Q: What does LDA give for the (0 0 1) surface of stishovite (silica) in No. 136 (9.4 Å slab)?
A: The electron affinity is 4.26 eV.
Experiment gives SiO2 (amorphous) an electron affinity of 0.9 eV (298 K).

Task: estimate the mBEEF result for the (110) surface of Y2ZrAs3 in I4/mmm (11.2 Å film).
Answer: density of states within about 0.2 eV of the Fermi level 0.282 states/eV per atom